Simulation summary

We ran HSE06 on a Ni<sub>Si</sub> center in GeSi<sub>3</sub> (space group #115) (an ordered alloy, on the 1c site with 4 Si neighbours at a mean 2.36 Å) and found that its nearest-neighbour distance d<sub>NN</sub> of Ni (neighbour: Si), charge +1 is 2.25 angstrom and its off-centre displacement of the Ni atom at charge +1 is 0.01 angstrom.